First-principles data

According to r²SCAN+rVV10, eriochalcite (H4CuO2Cl2) (remark: doubtful) has an effective mass of electrons of 2.48 m₀. According to HISS, rhombohedral PbRbCl3 [R-3c] has a computed band-gap energy of 3.64 eV. According to PBEsol+D3(BJ), MgCdS2 [P-4m2] has a VRH shear modulus G of 16.29 GPa, a VRH-averaged elastic modulus E of 44.96 GPa, an elastic stiffness constant C11 of 90.79 GPa, an elastic stiffness constant C12 of 42.64 GPa and an elastic stiffness constant C13 of 56.39 GPa. According to rev-vdW-DF2, hexagonal Pd2NCl [P-6m2] (on the lattice of Cu2NCl) has a computed band-gap energy of 0.00 eV. At the PBEsol level, monoclinic CrCu2Ag2Te4 [C2/m] shows a magnetic moment per atom of 0.31 μB per atom. At the PBEsol level, hexagonal CoSc3Hf3Sb2 [P-62m] shows a mean atomic volume of 20.6 Å3/atom. According to PBEsol+DMFT, AuCd-type PtMo (-1.5% biaxial strain in the (001) plane) has a maximum PM-phase persistent d-shell moment of 0.093 μB, a max. d-shell μ_inst of 1.746 μB and a quasiparticle mass enhancement of 1.082. According to HSE06, hexagonal Al6Zn2Fe [P-62m] (+1% biaxial strain in the (0001) plane) has a DOS near EF (about ±0.2 eV) of 0.285 states/eV per atom.